{"formula": "clean tungsten (110) surface", "case": "reaction [C5H14NSi]* + Al(iBu)3 → iBu* + [C5H14NSi]Al(iBu)2* (Al(iBu)3 = triisobutylaluminium) at a full inhibitor layer of (dimethylamino)trimethylsilane (bound by SiMe3(NMe2) → SiC5H14N* + ½ H2; 2.0 per nm²), 1.48 nm² cell", "xc": "r2SCAN+rVV10", "reacting Al-N distance at the transition state [Å]": 1.98, "reacting Al-C distance at the transition state [Å]": 2.87, "reacting C-W distance at the transition state [Å]": 2.68}